## V₂WRu (space group No. 123)
r2SCAN results
remark: metallic, and in good metals electrons carry most of the heat
bulk over shear modulus: 2.34
longitudinal sound speed: 6.03 km/s
transverse sound speed: 3.15 km/s
mean sound speed: 3.52 km/s
Debye temperature: 436 K
minimum lattice thermal conductivity: 1.2 W/(m K)

## Ti₃Ni₄In (space group No. 123)
r2SCAN results
remark: metallic, and in good metals electrons carry most of the heat
bulk over shear modulus: 3.35
longitudinal sound speed: 5.53 km/s
transverse sound speed: 2.55 km/s
mean sound speed: 2.88 km/s
Debye temperature: 357 K
minimum lattice thermal conductivity: 1.0 W/(m K)